{"compound": "Cd2Hg3Te5", "space_group": "Cm", "system": "neutral cadmium on the mercury site (Cd_Hg) (site 2 of 2), 30-atom simulation cell", "method": "HSE", "calculated widest gap near the Fermi level [eV]": 0.612, "calculated gap between filled and empty levels [eV]": 0.612}
{"compound": "Y2O2BrI", "space_group": "P4mm", "system": "Te substituting for Br, 1 in 4", "method": "r2SCAN+rVV10", "calculated widest gap near the Fermi level [eV]": 2.825, "calculated gap between filled and empty levels [eV]": 0.295}